[DFT-PBEsol] BaCd3O4 [Pm-3m, no. 221] (remark: doubtful): average DOS within approximately ±0.4 eV of the Fermi level = 0.120 states/eV per atom
[DFT-r2SCAN] IrPtSi2 [Pmn2_1, no. 31], (100) face, 3.5 Å film: average DOS within approximately ±0.4 eV of the Fermi level = 0.572 states/eV per atom
[WC] GeSi3Ti4 [Fmmm, no. 69]: average DOS within approximately ±0.4 eV of the Fermi level = 0.629 states/eV per atom
[DFT-r2SCAN] C2MoTa [P-6m2, no. 187]: average DOS within approximately ±0.4 eV of the Fermi level = 0.482 states/eV per atom
[DFT-PBE] Heusler AlFe2Mn, neutral Mn-on-Al antisite (Mn_{Al}), 32-atom cell: average DOS within approximately ±0.4 eV of the Fermi level = 0.972 states/eV per atom, near-EF spin polarization = 77.29 %, net μ_spin per cell = 20 Bohr magnetons, largest local spin magnetic moment μ_spin = 2.539 Bohr magnetons
[vdW-DF] Bi2Sr2Zn [Ibam, no. 72]: average DOS within approximately ±0.4 eV of the Fermi level = 0.113 states/eV per atom
[DFT-PBE] TaAs [P-6m2], under +1.5% of biaxial strain in the (0001) plane: average DOS within approximately ±0.4 eV of the Fermi level = 0.204 states/eV per atom
[DFT-r2SCAN] rock-salt PSn (remark: doubtful): average DOS within approximately ±0.4 eV of the Fermi level = 0.307 states/eV per atom
[DFT-PBEsol] fcc Mg, substitutional Ga dopant (Ga_{Mg}), 1 in 27: average DOS within approximately ±0.4 eV of the Fermi level = 0.445 states/eV per atom
[DFT-PBE] HfW4Zr [F-43m, no. 216], neutral W vacancy (V_{W}), 24-atom cell: average DOS within approximately ±0.4 eV of the Fermi level = 0.736 states/eV per atom
[DFT (LDA)] B6Y [Pm-3m, no. 221], substitutional C on the B site (C_{B}), 4.17% C: average DOS within approximately ±0.4 eV of the Fermi level = 0.129 states/eV per atom
[DFT-PBEsol] AsCu8Sb3 [P4mm, no. 99], neutral As-on-Sb antisite (As_{Sb}) (site 3 of 3), 24-atom cell: average DOS within approximately ±0.4 eV of the Fermi level = 0.315 states/eV per atom
[DFT (LDA)] S2V [P-3m1, no. 164], substitutional Sb on the S site (Sb_{S}), 25% Sb: average DOS within approximately ±0.4 eV of the Fermi level = 0.703 states/eV per atom, net μ_spin per cell = 0.000 Bohr magnetons, largest local spin magnetic moment μ_spin = 0.000 Bohr magnetons, near-EF spin polarization = 7.07 %
[LAK] Ge6PbSi5 [P3m1, no. 156], substitutional Sb on the Ge site (Sb_{Ge}) (site 2 of 6), 1 in 18 (remark: doubtful): average DOS within approximately ±0.4 eV of the Fermi level = 0.190 states/eV per atom
[DFT (LDA)] FeNiS2, ultrathin sheet: average DOS within approximately ±0.4 eV of the Fermi level = 0.865 states/eV per atom, near-EF spin polarization = 25.40 %, largest local spin magnetic moment μ_spin = 0.906 Bohr magnetons
[DFT (LDA)] As3Cd4Cs [R-3m, no. 166], neutral As vacancy (V_{As}) (4-fold site), 32-atom cell: average DOS within approximately ±0.4 eV of the Fermi level = 0.131 states/eV per atom